crystal & space group & system & functional & result \\
\hline
orthorhombic Zr$_{3}$S$_{4}$ & Cmmm, #65 & ε$_{biax}$ = +3% in the (100) plane, all other strains zero & DFT (PBE) & average nearest-neighbor distance 2.631 Å; shortest Zr–X distance (X in the first shell) 2.626 Å; longest Zr bond length in the first coordination shell 2.688 Å \\
orthorhombic Ti$_{2}$N$_{2}$O & Cmc2$_{1}$, #36 & uniaxial ε_[001] = -3%, ε$_{⊥}$ = 0 & DFT (PBE) & average nearest-neighbor distance 1.852 Å; shortest N–X distance (X in the first shell) 1.899 Å; longest N bond length in the first coordination shell 1.917 Å \\